{"formula": "Ca6Ir2Ag", "sg": "Immm", "xc": "DFT (r2SCAN)", "mean atoms-in-molecules (AIM) charge on Ca [e]": 1.18, "mean atoms-in-molecules (AIM) charge on Ir [e]": -2.63, "mean atoms-in-molecules (AIM) charge on Ag [e]": -1.81}
{"formula": "Ca2CoIr2", "sg": "Immm", "xc": "DFT (r2SCAN)", "mean atoms-in-molecules (AIM) charge on Ca [e]": 1.36, "mean atoms-in-molecules (AIM) charge on Co [e]": -0.03, "mean atoms-in-molecules (AIM) charge on Ir [e]": -1.34}
{"formula": "MnZn13", "sg": "C2/m", "xc": "DFT (r2SCAN)", "mean atoms-in-molecules (AIM) charge on Mn [e]": 0.60, "mean atoms-in-molecules (AIM) charge on Zn [e]": -0.05}
{"formula": "Sc4TaRh5", "sg": "P4/mmm", "xc": "DFT (r2SCAN)", "mean atoms-in-molecules (AIM) charge on Sc [e]": 1.57, "mean atoms-in-molecules (AIM) charge on Ta [e]": 1.33, "mean atoms-in-molecules (AIM) charge on Rh [e]": -1.52}